DFT results

Crystal; System; Theory; Remark; Maximum energy along the proposed reaction path, relative to the gas-phase reactant [eV]
RhCl(PF3)2* → RhCl(PF3)* + PF3* on Rh(111) precovered with 2.5 Cl atoms/nm²; 1.57 nm² surface supercell; optB88-vdW//rev-vdW-DF2; "the same calculation in rev-vdW-DF2 missed its lab check on clean surfaces' barriers; no saddle, as the path falls straight to the products"; -3.42